FrCeS2 (R-3m) was studied in r²SCAN+rVV10, where its size of the spin moment per cerium atom with spin-orbit interaction included equals 0.98 μB and its net spin moment with SOC equals 0.99 μB per formula unit.